r2SCAN+rVV10 run on Pt(111) on ScPO4(100) (zircon structure) finished: spacing = 2.12 Å
r2SCAN+rVV10 with HSE06 band edges run on chalcopyrite CuInTe2 (110)/cubic GaSb (110) heterojunction finished: valence offset (film less substrate) = -0.39 eV
r2SCAN+rVV10 run on Tl (0001) on a PbF2 (110) substrate (remark: this method failed a lab check: a work of adhesion's change between two substrates) finished: work of separation = 0.36 J/m², work of adhesion (at most twice the metal's surface energy) = 0.36 J/m², contact angle = 103 degrees
r2SCAN+rVV10 with HSE06 band edges run on InSe (0001) [P63/mmc]/monoclinic Y2SiO5 (10-1) heterojunction finished: valence offset (film less substrate) = 2.02 eV, conduction offset (film less substrate) = -3.42 eV